Computed values

Q: What does r²SCAN give for FeGeSi₃₀ (No. 1)?
A: The net moment is 0.0 μB per atom.

Task: estimate the PBEsol result for spinel GaV₂O₄.
Answer: net moment 0.0 μB per atom

Task: estimate the r2SCAN+rVV10 result for BeZn₃ (No. 194).
Answer: net moment 0.0 μB per atom

Task: estimate the r2SCAN+rVV10 result for CsBa₃I₆ (No. 11).
Answer: net moment 0.0 μB per atom

Task: estimate the r²SCAN result for Li2NiZnSb2 (I-42d).
Answer: net moment 0.0 μB per atom

Q: What does r²SCAN give for IrPd₂Al₂Bi (No. 139)?
A: The net moment is 0.0 μB per atom.

Task: estimate the r2SCAN+rVV10 result for Ba7OTe6 (R-3).
Answer: net moment 0.0 μB per atom

Q: What does r²SCAN give for Ti7In2B12 (P-6m2)?
A: The net moment is 0.0 μB per atom.

Q: What does r²SCAN give for Mg₃Be₈Al₆Si₂N₁₆ (No. 164)?
A: The net moment is 0.0 μB per atom.

Q: What does r²SCAN give for FeCo₄Al₃ (No. 229)?
A: The net moment is 0.6 μB per atom.

Q: What does r2SCAN+rVV10 give for In6As2Se5S (Pmm2)?
A: The net moment is 0.0 μB per atom.

Q: What does r²SCAN give for Ru8Al3Ge4Si3 (P4/nmm)?
A: The net moment is 0.0 μB per atom.

Task: estimate the r2SCAN+rVV10 result for Rb₂NaLiSrCa₃I₁₂ (No. 5).
Answer: net moment 0.0 μB per atom

Task: estimate the r2SCAN+rVV10 result for LiCd₃InS₅ (No. 6).
Answer: net moment 0.0 μB per atom

Task: estimate the r²SCAN result for TiCuSi (No. 189).
Answer: net moment 0.0 μB per atom

Q: What does r²SCAN give for Be₄Si₃BC₃N (No. 160)?
A: The net moment is 0.0 μB per atom.